According to ωB97M-V//r2SCAN+rVV10, the reaction O-H* + HfCp(OMe)3 → O-Hf(C5H5)(OMe)2* + MeOH (HfCp(OMe)3 = (cyclopentadienyl)trimethoxohafnium) at a full inhibitor layer of aniline (bound by aniline + OH* → C6H6N* + H2O; 4.2 per nm²) on amorphous HfO2 with 6.7 OH per 100 Å² of surface (1.19 nm² supercell) (remark: not checked against measurements; a surface atom is drawn up, over an unknown barrier; one patch of a glass that a learned potential made) has a reaction energy from the separated reactants to the adsorbed products of 0.65 eV and a reaction energy including product desorption, relative to the separated reactants of 1.28 eV. At the transition-state theory on r2SCAN+rVV10 level, the reaction Ru(acac)2(CO)2 → C12H13O6Ru* + H* (by C-H scission, with the H going to the surface's N; Ru(acac)2(CO)2 = bis(acetylacetonato)dicarbonylruthenium) at a full inhibitor layer of bis(dimethylamino)dimethylsilane (bound by SiMe2(NMe2)2 → SiC4H12N* + C2H6N*; 1.1 per nm²), less one molecule per cell, on TiN(100) (clean surface) (10 Pa gas pressure, 1.78 nm² cell) (remark: not checked against measurements; the product can fall back, so it assumes a further step that takes 1 s; with estimated vibrations) shows a log10 of the net rate per site in s⁻¹ at 150 °C, ignoring competing reactions of -12.6, a log10 of the net rate per site in s⁻¹ at 250 °C, ignoring competing reactions of -10.3 and a log10 of the net rate per site in s⁻¹ at 350 °C, ignoring competing reactions of -8.7. At the transition-state theory on HSE06-D3(BJ)//r2SCAN+rVV10 level, the reaction [C6H5O]* + MoCl5 → Cl* + [C6H5O]MoCl4 at a full inhibitor layer of phenol (bound by phenol + OH* → C6H5O* + H2O; 4.1 per nm²), less one molecule per cell, on amorphous SiO2 with 4.1 OH per 100 Å² of surface (10 Pa gas pressure, 1.45 nm² cell) (remark: not checked against measurements; an unconfirmed saddle; one patch of a glass that a learned potential made; the slab has a lower form; with estimated vibrations) shows a log10 of the net rate per site in s⁻¹ at 250 °C, ignoring competing reactions of -10.5, a log10 of the net rate per site in s⁻¹ at 400 °C, ignoring competing reactions of -8.5 and a log10 of the net rate per site in s⁻¹ at 550 °C, ignoring competing reactions of -7.2. According to transition-state theory on optB88-vdW//r2SCAN+rVV10, triethylaluminium adsorbed on a full inhibitor layer of butanethiol (bound by BuSH → C4H9S* + ½ H2; 6.1 per nm²) on bare W(110) surface (1.48 nm² supercell) (remark: not checked against measurements; with estimated vibrations) has a log10(k_des/s⁻¹) for molecular desorption at 150 °C of 10.8, a log10(k_des/s⁻¹) for molecular desorption at 250 °C of 12.1 and a log10(k_des/s⁻¹) for molecular desorption at 350 °C of 12.9. At the optB88-vdW//r2SCAN+rVV10 level, the reaction Ru(acac)2(CO)2 → Ru(acac)2(CO)* + CO* (Ru(acac)2(CO)2 = bis(acetylacetonato)dicarbonylruthenium) at a full inhibitor layer of acetic acid (bound by AcOH → C2H3O2* + ½ H2; 7.6 per nm²), less one molecule per cell, on bare Ru(0001) (1.57 nm² cell) (remark: not checked against measurements; a higher saddle may lie on the way; from a constrained structure, not a true saddle; the inhibitors move aside, over an unknown barrier; the top may be a constrained point on the way into the layer) shows an apparent barrier (transition state vs. separated reactants) of 1.25 eV and a ΔETS = ETS(with inhibitor) − ETS(without inhibitor), best site on each surface of 4.12 eV.